Calculated properties

r²SCAN+rVV10 run on surface-hydroxylated m-HfO2(-111) (2.3 OH_t and 2.3 OH_br per nm²), surface Hf atom (bonded to 7 O; 1.8 Å below the adsorbate-free surface's top heavy atom) beside reacted BuPO3H2 (split into C4H10O3P (on Hf) and H (on O)), 0.76 nm⁻² coverage (remark: other products may be lower) finished: shortest bond length Hf-O = 2.05 Å, longest bond length Hf-O = 2.29 Å